Simulation summary

| Formula | Space group | System | Theory | Remark | Result |
|---|---|---|---|---|---|
| surface reaction CH<sub>2</sub>C_ads → CH<sub>2</sub>_ads + C<sub>ads</sub> at the Hf/N-terminated (100) surface of HfN | - | - | r²SCAN+rVV10//rev-vdW-DF2 | not checked against measurements; the program warned about an electronic state | reaction energy with each species adsorbed separately 0.47 eV |
| the gas-phase abstraction Ir(MeCp)(chd) + Cl → Ir(cyclo[C(CH2)CHCHCHCH])(chd) + HCl | - | chd: 1,3-cyclohexadiene | ωB97X-D3(BJ) | - | C–H interatomic distance for the bond that reacts in the first reactant 1.10 angstrom; Mayer bond order (MBO) of the reactive C–H bond in the first reactant 0.96; Hirshfeld charge of Ir in the first reactant 0.15 e; Hirshfeld (stockholder) charge on the carbon atom at the site of reaction in the first reactant -0.11 e |
| perovskite BaTiO<sub>3</sub>:Ca (4 Ca_Ba per 8 f.u.) | - | one SQS realization, cell and positions fully optimized at 0 GPa, Pmm2, axes a<sub>pc</sub> ≤ b<sub>pc</sub> ≤ c<sub>pc</sub> | LDA | not checked against measurements; the perovskite cell's tilts and polarity may come from its cation order; the cell is polar, so this may be a frozen ferroelectric's response; includes local shifts around the defects | P<sub>ionic</sub> from formal oxidation states 32.7 μC cm⁻² |
| Si-doped wurtzite AlN with Si on 6.25% of cation sites and charge-compensating vacancies on 2.08% of cation sites | - | stress-free, Al<sub>44</sub>Si<sub>3</sub>N<sub>48</sub> SQS supercell, one configuration, monodomain | r²SCAN | not checked against measurements | C11 396 GPa; C12 133 GPa; C13 101 GPa; C33 374 GPa; C44 120 GPa |
| Al<sub>2</sub>O<sub>3</sub>/Ge(001) stack | - | Al atom (bonded to 4 O at 1.74 to 1.79 Å; 4.9 Å into the amorphous Al2O3 from the interface) in a stack | HSE06 ΔSCF | atoms' shifts narrowly missed their lab check; one small model of the interface; the frozen core made Al's shifts 12% off in test molecules | Al 2p BE shift (reference: mean peak position inside the amorphous Al<sub>2</sub>O<sub>3</sub> film) -0.02 eV |
| the reaction SiHCl3* → SiCl3* + H* on Si/Ti-terminated C54-TiSi2(131) (axes a < b < c) | - | - | rev-vdW-DF2 | further bonds break past the saddle | r(Si···H) of the scissile bond in the transition structure 1.65 angstrom; transition-state imaginary-mode wavenumber with immobile slab atoms, sign dropped 386 cm⁻¹; q<sub>ads</sub>(TS), net Bader charge -0.44 e; ΔZPE‡ (forward) -0.11 eV |
| near-interfacial V_O defect with one S atom added, a-SiO<sub>2</sub> on a-InGaZnO<sub>4</sub>, model #2 | - | in the amorphous InGaZnO<sub>4</sub>, 1.2 Å away from interface 1 | HSE06 | one site in one model; shallow levels aren't counted; includes a wider rearrangement of the stack; its depth differs with its charge | preferred charge state for a Fermi level at the valence band top of amorphous InGaZnO<sub>4</sub> 2 e; stable charge state at the CBM of amorphous InGaZnO<sub>4</sub> 0.00 e |
| amorphous SiO2 with 4.1 OH per nm² | - | reaction O-H* + Ru(EtCp)(dmpd) → O-Ru(dmpd)* + EtCpH (Ru(EtCp)(dmpd) = (2,4-dimethylpentadienyl)(ethylcyclopentadienyl)ruthenium), 1.45 nm² cell, gas at 10 Pa | transition-state theory on ωB97M-V//r²SCAN+rVV10 | r2SCAN+rVV10 missed its lab check on sticking probabilities; an approximate top, which may be no true saddle; one patch of a glass that a learned potential made; the saddle may be that of another motion; the slab has a lower form; with estimated vibrations | log10[k(250 °C)/s⁻¹] for the adsorbed precursor state reacting -2.5 |
| Al adatom on free-standing O-doped 1H-TaS<sub>2</sub> monolayer (one upper-face S replaced by O) | - | saddle-point geometry for through-sheet diffusion | rev-vdW-DF2 | - | d<sub>min</sub>(Al–Ta) 2.77 angstrom; structural deformation energy of the sheet 4.81 eV |
| one Ir atom on free-standing graphene with a divacancy whose 4 rim atoms are each terminated by one H | - | - | r²SCAN+rVV10 | this method missed its lab check | E<sub>TS</sub> (through-sheet penetration, free atom = 0) -2.13 eV; ΔE<sub>TS</sub> for passing through the sheet (ref. bulk Ir) 5.46 eV; saddle-point energy for permeation through the sheet, relative to an adatom on the pristine sheet -0.93 eV |
| Cl_ad on CoSi<sub>2</sub>(111) (Si termination) | - | Cl areal density 2.0 nm⁻², minimum-energy site | rev-vdW-DF2 | - | height of the chlorine atom over the uppermost atoms of the pristine surface 2.11 angstrom; Cl–Si nearest-neighbour distance 2.10 angstrom; atoms-in-molecules (AIM) charge of chlorine -0.69 e |
| hydroxylated α-Al2O3(1-102), with 4.1 terminal OH and 4.1 bridging OH per nm² | - | surface Al atom (bonded to 6 O; 1.5 Å below the surface's top heavy atom; one of 5 alike) | HSE06 ΔSCF on r²SCAN+rVV10 geometries | - | Al 2p3/2 binding energy shift relative to the substrate peak 0.24 eV |
| loss of Cl⁻ from gaseous WOCl<sub>4</sub>(C<sub>2</sub>H<sub>4</sub>)⁻ to give WOCl<sub>3</sub>(C<sub>2</sub>H<sub>4</sub>) | - | - | ωB97M-V//ωB97X-D3(BJ) | not checked against measurements | energy change on dissociation at 0 K 2.71 eV |
| Si(100)-(2×1), with one H on each dimer atom | - | reaction Si-H* + MoCl5 → Si-Cl* + MoHCl4, 1.18 nm² cell, gas at 10 Pa | transition-state theory on r²SCAN+rVV10 | this method missed its lab check on sticking probabilities | log10 of the net rate per site in s⁻¹ at 150 °C, for this reaction in the absence of competing ones -0.8; log10 of the net rate per site in s⁻¹ at 250 °C, for this reaction in the absence of competing ones -0.7; log10 of the net rate per site in s⁻¹ at 350 °C, for this reaction in the absence of competing ones -0.7; log10 of the net rate per site in s⁻¹ at 450 °C, for this reaction in the absence of competing ones -0.6 |
| amorphous HfO<sub>2</sub> surface bearing 6.7 OH groups per nm² | - | reaction [C4H9S]* + Hf(OtBu)4 → OtBu* + [C4H9S]Hf(OtBu)3 (Hf(OtBu)4 = tetrakis(tert-butoxo)hafnium) at a full inhibitor layer of butanethiol (bound by BuSH + OH* → C4H9S* + H2O; 3.3 per nm²), less one molecule per cell,, lateral cell area 1.19 nm², under 10 Pa of gas | transition-state theory on r²SCAN+rVV10 | not checked against measurements; crowded by its periodic images; in the adsorbed product the ligand only bridges to the surface; no saddle was found; one patch of a glass that a learned potential made; the products lie above the transition state; with estimated vibrations | log10 of the net rate per site in s⁻¹ at 150 °C, for this reaction in the absence of competing ones -12.9; log10 of the net rate per site in s⁻¹ at 250 °C, for this reaction in the absence of competing ones -10.1; log10 of the net rate per site in s⁻¹ at 350 °C, for this reaction in the absence of competing ones -8.2 |
| gas-phase dissociative ionization e⁻ + AlBr3(SMe2) → AlBr3⁺ + Me2S + 2 e⁻ | - | - | PBE0-D3(BJ)//ωB97X-D3(BJ) | not checked against measurements | thermodynamic threshold (T = 0 K) 11.60 eV |
| the gas-phase dissociative ionization e⁻ + Mg(OH)(OMe) → Mg(OH)⁺ + OCH3 + 2 e⁻ | - | - | ωB97M-V//ωB97X-D3(BJ) | not checked against measurements | thermodynamic threshold (T = 0 K) 11.39 eV |
| wurtzite polymorph of GaN | - | (0001) thin film under +3% biaxial strain | r²SCAN+rVV10 | - | mass density ρ 5.881 g cm⁻³; effective frequency of polar phonons polarized perpendicular to c 511 cm⁻¹; effective polar phonon frequency for E ∥ c 511 cm⁻¹ |
| the reaction Si2H6* → SiH3SiH2* + H* on Si-terminated tetragonal MoSi2(112) precovered with 19.4 Mo per nm² | - | 1.24 nm² cell | rev-vdW-DF2 | not checked against measurements; the surface itself rearranges; the layer rearranges into a lower form than its reference; an adsorbed state may be short-lived; it may split as it lands; a pose with a barely broken bond is lower | reaction energy with each species adsorbed separately -0.93 eV |
| InGaZnO<sub>4</sub>:Hf (R3m) at a doping concentration of 7.7×10²⁰ cm⁻³ (6.25% of In replaced) | - | crystal with Ga and Zn in separate layers, periodic array of neutral dopants, at the undoped r2SCAN lattice, site symmetry 3m, no spin-orbit coupling | LAK on r²SCAN geometries | not checked against measurements; another form is close in energy, and other methods may prefer it | v<sub>doped</sub>/v<sub>undoped</sub> (band velocity at the Fermi surface, supercell folding corrected) 0.98; unfolded spectral weight at the Fermi wave vector k<sub>F</sub> 99 %; site-projected band weight on Hf (Fermi surface) 0.7 %; replaced-atom character of the undoped band at the Fermi surface 1.8 % |
| Zr<sub>2</sub>Ni<sub>2</sub>Sn | No. 127 | - | TASK | not checked against measurements; the lattice has imaginary phonons at 295 K in one or more functionals | total Fermi surface area, summed over both spins 18.0 Å⁻²; average Fermi velocity 5.08 ×10⁵ m/s; density of states at the Fermi level 0.401 states/(eV atom) |
| isolated system of two neutral rubidium atoms | - | state: lowest found, energy reference: free atoms | scalar-relativistic CCSD(T) | not checked against measurements | two-body interaction energy at 2.2 Å separation 4.331 eV; two-body interaction energy at 2.4 Å separation 2.314 eV; two-body interaction energy at 2.6 Å separation 1.220 eV; two-body interaction energy at 2.8 Å separation 0.600 eV; two-body interaction energy at 3 Å separation 0.221 eV; two-body interaction energy at 3.25 Å separation -0.079 eV |
| gaseous PH2(iPr) | - | name: isopropylphosphine | binary-encounter-Bethe (BEB) theory on Hartree-Fock orbitals with an ωB97M-V threshold | not checked against measurements | Maxwellian EII rate coefficient at kT_e = 2 eV 3.3e-16 m³/s; Maxwellian EII rate coefficient at kT_e = 3 eV 2.6e-15 m³/s; Maxwellian EII rate coefficient at kT_e = 5 eV 1.7e-14 m³/s; Maxwellian EII rate coefficient at kT_e = 10 eV 8.7e-14 m³/s |
| a single Ru adatom at a B step (with a triangular microfacet), with Mg in every third site of its edge, of Ru(0001) | - | - | transition-state theory on r²SCAN+rVV10 with PBEsol's prefactor | this method missed its lab check on barriers; the adatom is metastable, as it's lower once it enters or rearranges the surface; the program warned about an electronic state; functionals disagree on its spin; the slab's magnetism may be an artefact; the added element's arrangement is assumed; the prefactor is assumed, and may be tenfold off | exchange rate per path for step descent at 25 °C 1500 s⁻¹; exchange rate per path for step descent at 100 °C 110000 s⁻¹; exchange rate per path for step descent at 250 °C 1.6e+07 s⁻¹; exchange rate per path for step descent at 400 °C 2.4e+08 s⁻¹ |